Computed values

ωB97X-D3(BJ) predicts that the gas-phase insertion RuCl4 + SiH2 → Ru(SiH2Cl)Cl3 (remark: a ground state's spin is unsure) has a ΔS_r(T = 298 K, P = 1 bar) of -136.1 J/(mol K) and a zero-point vibrational energy contribution to the heat of reaction of 18.3 kJ mol⁻¹.

ωB97X-D3(BJ) predicts that the gas-phase proton-transfer reaction Ir(CH3O)2F4 + CH3OH → Ir(CH3O)3F3 + HF has a ΔS_r(T = 298 K, P = 1 bar) of -19.1 J/(mol K) and a zero-point vibrational energy contribution to the heat of reaction of -3.8 kJ mol⁻¹.

ωB97X-D3(BJ) predicts that the gas-phase proton-transfer reaction W(OH)2F4 + H2O → W(OH)3F3 + HF has a ΔS_r(T = 298 K, P = 1 bar) of -25.0 J/(mol K) and a zero-point vibrational energy contribution to the heat of reaction of -0.2 kJ mol⁻¹.

ωB97X-D3(BJ) predicts that the gas-phase ligand exchange Ta((CH3)3CN)(N(CH3)2)3 + SiH2Cl2 → TaH((CH3)3CN)(N(CH3)2)2 + SiHCl2N(CH3)2 has a ΔS_r(T = 298 K, P = 1 bar) of 34.6 J/(mol K) and a zero-point vibrational energy contribution to the heat of reaction of -0.8 kJ mol⁻¹.

ωB97X-D3(BJ) gives the ligand-exchange channel of the gas-phase PtF6 + SiH3N(CH3)2 reaction leading to Pt(N(CH3)2)F5 + SiH3F (remark: spin-contaminated; a species has a lower, rearranged form) a ΔS_r(T = 298 K, P = 1 bar) of -14.0 J/(mol K) and a zero-point vibrational energy contribution to the heat of reaction of -4.4 kJ mol⁻¹.

ωB97X-D3(BJ) predicts that the gas-phase ligand exchange Ti(CH3)Cl3 + AlCl3 → TiCl4 + Al(CH3)Cl2 has a ΔS_r(T = 298 K, P = 1 bar) of 1.4 J/(mol K) and a zero-point vibrational energy contribution to the heat of reaction of 1.7 kJ mol⁻¹.

ωB97X-D3(BJ) gives the abstraction VOCl3(g) + SiCl3(g) → VOCl2(g) + SiCl4(g) a ΔS_r(T = 298 K, P = 1 bar) of -3.4 J/(mol K) and a zero-point vibrational energy contribution to the heat of reaction of -0.6 kJ mol⁻¹.